Cd2SSe (space group P3m1), -2.4% biaxial strain in the (0001) plane by PBE => elastic strain energy 9.226 meV/atom, average in-plane stress (tensile positive) -2.072 GPa
Ag3Cu3Sn2 (space group Amm2), uniaxial strain ε = +0.5% along [010] by SevenNet-0 (machine-learned potential) => elastic strain energy 0.047 meV/atom, uniaxial stress σ (positive in tension) 0.175 GPa
MoTe2 (molybdenum ditelluride), 2D sheet, in-plane strain: +4%, biaxial by PET-OMat-S (machine-learned potential) => elastic strain energy 35.10 meV/atom, average in-plane stress σ_2D (+ tensile, − compressive) 3.517 N/m
TiO2 (space group P3221), -0.8% biaxial strain in the (0001) plane by PBE => elastic strain energy 0.640 meV/atom, average in-plane stress (tensile positive) -0.538 GPa
YLuAl2O6 (space group P-3m1), -2.4% biaxial strain in the (0001) plane by PBEsol => elastic strain energy 11.23 meV/atom, average in-plane stress (tensile positive) -6.736 GPa
rock-salt HfN (space group Fm-3m), +3.6% biaxial strain in the (111) plane by PET-OMat-S (machine-learned potential) => elastic strain energy 36.91 meV/atom, average in-plane stress (tensile positive) 14.03 GPa
wurtzite aluminum nitride, (11-20) in-plane biaxial strain of -4.5%, no out-of-plane cell relaxation by SevenNet-l3i5+D3(BJ) (machine-learned potential) => elastic strain energy 65.02 meV/atom, average in-plane stress (tensile positive) -23.80 GPa
Ru2Co2Zn2SiGe (space group P-4m2), +2.25% shear strain between [100] and [001] by PBEsol => elastic strain energy 1.751 meV/atom, tangential stress 2.133 GPa
TiMo3N4 (space group P-6m2), (11-20) in-plane biaxial strain of +3%, no out-of-plane cell relaxation by PET-MAD-S 1.6 (machine-learned potential) => elastic strain energy 34.44 meV/atom, average in-plane stress (tensile positive) 17.69 GPa
SnSiO4 (space group Cmmm), -3% biaxial strain in the (100) plane by PBE => elastic strain energy 30.29 meV/atom, average in-plane stress (tensile positive) -16.70 GPa
W3MoS7Se (space group P3m1), -1% biaxial strain in the (0001) plane by PBE+D3(BJ) => elastic strain energy 3.243 meV/atom, average in-plane stress (tensile positive) -2.996 GPa
CdHg4S5 (space group I-4m2), uniaxial strain ε = +1.5% along [110] by LDA => elastic strain energy 0.425 meV/atom, uniaxial stress σ (positive in tension) 0.386 GPa
Hg2STe (space group P3m1), (0001) in-plane biaxial strain of +2% by r²SCAN => elastic strain energy 5.612 meV/atom, average in-plane stress (tensile positive) 1.454 GPa
In5AlN4P2 (space group Cm), uniaxial strain ε = +1.2% along [100] by MACE-MPA-0+D3(BJ) (machine-learned potential) => elastic strain energy 0.718 meV/atom, uniaxial stress σ (positive in tension) 1.107 GPa
MgZn3O4 (space group P3m1), (11-20) in-plane biaxial strain of -3.6%, no out-of-plane cell relaxation by MACE-MPA-0 (machine-learned potential) => elastic strain energy 30.40 meV/atom, average in-plane stress (tensile positive) -11.69 GPa
FeB-type TiSi (space group Pnma), +3% uniaxial strain along [010], other dimensions held by PBE => elastic strain energy 10.63 meV/atom, uniaxial stress σ (positive in tension) 7.396 GPa
WMoO6 (space group P2_1), (001) in-plane biaxial strain of -2% by SevenNet-0 (machine-learned potential) => elastic strain energy 3.994 meV/atom, average in-plane stress (tensile positive) -2.326 GPa
ScBiAl2O6 (space group R3), uniaxial strain ε = -1.6% along [1-100] by PBE => elastic strain energy 2.345 meV/atom, uniaxial stress σ (positive in tension) -4.207 GPa
Na4B2O5 (space group C2/c), +2% biaxial strain in the (100) plane, other dimensions held by PBE => elastic strain energy 2.579 meV/atom, average in-plane stress (tensile positive) 1.998 GPa
Ag3CuIn2Sn2 (space group Pm), (100) in-plane biaxial strain of +2.4% by PBE (remark: doubtful) => elastic strain energy 3.844 meV/atom
Hf2ZrSnO8 (space group P1), +2.4% [001] uniaxial strain, lateral dimensions fixed by r²SCAN => elastic strain energy 6.062 meV/atom, uniaxial stress σ (positive in tension) 7.147 GPa
NaScF4 (sodium scandium tetrafluoride) (space group P-6), (11-20) in-plane biaxial strain of +2%, no out-of-plane cell relaxation by PET-OMat-S (machine-learned potential) => elastic strain energy 5.294 meV/atom, average in-plane stress (tensile positive) 3.632 GPa
InAlN2 (space group P3m1), uniaxial strain ε = +0.5% along [0001] by PBEsol => elastic strain energy 0.272 meV/atom, uniaxial stress σ (positive in tension) 1.420 GPa
Li2AgHF2 (space group P-3m1), (0001) in-plane biaxial strain of -3% by PET-MAD-S 1.6 (machine-learned potential) => elastic strain energy 8.042 meV/atom, average in-plane stress (tensile positive) -4.611 GPa